## monoclinic KNa2TaNb2O9 (space group Pm)
r2SCAN results
mixing energy relative to K3TaNb2O9 and Na3TaNb2O9 in the Amm2 structure: 0.621 meV/atom